Crystal; Case; Method; Remark; Absolute vacuum-level difference between the two surfaces [eV]; Shift in bulk-based ionization potential from the bare-slab value (averaged over both surfaces) [eV]
freestanding nanosheet of polar Pmn2_1-phase HfO₂ with (110) faces and 5 cation layers; indexed with a = 3.4 Å, b = 5.1 Å, c = 3.8 Å, coverage of 2 H₂O per 47 Å² on each surface; r²SCAN+rVV10; "not checked against measurements; sensitive to the arrangement of H"; 0.03; -0.35
a free-standing (010) film of 8 cation layers cut from polar orthorhombic (Pca21) ZrO2; polar axis c, with 2 H2O taken up on each face per 27 Å² cell; r²SCAN+rVV10; "not checked against measurements; sensitive to the arrangement of H"; 0.00; -0.41